amorphous ternary oxide containing gallium and zinc in a mole ratio of 1 to 1, O atom (bonded to 1 Ga and 2 Zn; 3.03 Å from the defect) at interstitial H (charge +1; as a hydroxyl; nearest metals Zn at 2.4 Å, Zn at 2.4 Å, Zn at 2.6 Å, Ga at 2.7 Å and Zn at 2.7 Å) by DFT (r2SCAN) (remark: such values missed their lab check; a learned potential made the glass; includes a lasting rearrangement of the glass) => ¹⁷O C_Q 3.65 MHz, quadrupole asymmetry parameter η 0.30